{"formula": "TiCl4 crystal", "case": "molecular crystal, space group P21/c, 4 formula units per primitive cell", "xc": "rev-vdW-DF2", "mean Ti-Cl bond length [Å]": 2.180, "shortest intermolecular Cl-Cl contact [Å]": 3.69, "shortest intermolecular Ti-Cl contact [Å]": 3.96}
{"formula": "solid Ti(C5H4Me)2Cl2", "case": "molecular crystal, space group Pnma, 4 formula units per primitive cell, hypothetical packing copied from the Hf analogue", "xc": "rev-vdW-DF2", "mean Ti-Cl bond length [Å]": 2.370, "mean Ti-C bond length [Å]": 2.396, "shortest intermolecular C-H contact [Å]": 2.67, "shortest intermolecular Cl-H contact [Å]": 2.77, "shortest intermolecular Cl-C contact [Å]": 3.54, "shortest intermolecular Ti-Cl contact [Å]": 4.20}
{"formula": "solid Ti2(C4H10Se2)Cl8 (C4H10Se2 has SMILES CC[Se][Se]CC)", "case": "molecular crystal, space group P3121, 3 formula units per primitive cell", "xc": "rev-vdW-DF2", "mean Ti-Cl bond length [Å]": 2.327, "mean Ti-Se bond length [Å]": 2.819, "shortest intermolecular Cl-Cl contact [Å]": 3.28, "shortest intermolecular Se-Cl contact [Å]": 3.40, "shortest intermolecular Cl-H contact [Å]": 2.82}
{"formula": "Ti(C7H13BN)Cl3 crystal", "case": "molecular crystal, space group P21, 2 formula units per primitive cell", "xc": "rev-vdW-DF2", "mean Ti-Cl bond length [Å]": 2.246, "mean Ti-B bond length [Å]": 2.510, "mean Ti-C bond length [Å]": 2.349, "mean Ti-N bond length [Å]": 2.297, "shortest intermolecular Cl-H contact [Å]": 2.72, "shortest intermolecular Cl-B contact [Å]": 3.47}